Simulation summary

Formula  Symmetry  Functional  Remark  net magnetic moment μ [Bohr magnetons per atom]  measured
Ca3In2P4  Pnnm  r²SCAN+rVV10  -  0.00  -
YLaSi4  P6/mmm, #191  r2SCAN  -  0.00  -
SrBaNH  R3m, #160  r2SCAN  -  0.00  -
Be  R-3m  r²SCAN+rVV10  -  0.00  -
AlSiCN  P3m1, #156  r2SCAN  -  0.00  -
MgCoSi  P4/nmm  r2SCAN  -  0.00  -
(HF)(NOF3)  P21  r²SCAN+rVV10  -  0.00  -
BiBaO2I  I4mm, #107  r²SCAN+rVV10  -  0.00  -
In3ZrY3Lu  P-31m, #162  r2SCAN  -  0.00  -
GeI2  P63mc, #186  r²SCAN+rVV10  -  0.00  -
TaN  P63/mmc  r2SCAN  -  0.00  -
IrRuZr2Sb2  P-4m2, #115  r2SCAN  -  0.00  -
PdAsPo  P213, #198  r²SCAN+rVV10  -  0.00  -
NbO2Br2  P-1, #2  r²SCAN+rVV10  -  0.00  -
LiSbO3  Pnna, #52  r2SCAN  -  0.00  -
MgCu2-type Fe2Y  -  PBE  -  1.05  saturation moment per atom 0.97 μB
inverse spinel SnZn2O4  Imma, #74  r2SCAN  -  0.00  -
Pb3IF5  P4/nmm  r²SCAN+rVV10  -  0.00  -
Ca3AsBr3  Pm-3m, #221  HSE06+D3  -  0.00  -
IrRe3Si4  R3, #146  r2SCAN  -  0.00  -
Ba2NiSe  Cmcm  r2SCAN  the magnetic order is undecided  0.04  -
Au2Ra3  C2/m, #12  r2SCAN  -  0.00  -
Mg8SiTe  P4mm  r2SCAN  -  0.00  -
SrPtIn4  Cmcm  r2SCAN  -  0.00  -
kravtsovite (Ag2PdS)  -  r2SCAN  -  0.00  -
AgSbI4  P2/c, #13  r²SCAN+rVV10  -  0.00  -
Ga2AsSeI  Pmn21, #31  rev-vdW-DF2  -  0.00  -
half-Heusler CuMgSb  -  PBEsol  -  0.00  -
K2LiS3C3N3  Pna21, #33  r2SCAN  -  0.00  -
Ru3Hf2Sb2  R3m, #160  PBE  -  0.00  -
Bi3SIBr2  C2/m, #12  r²SCAN+rVV10  -  0.00  -
Lu2NCl2  P-3m1, #164  r²SCAN+rVV10  -  0.00  -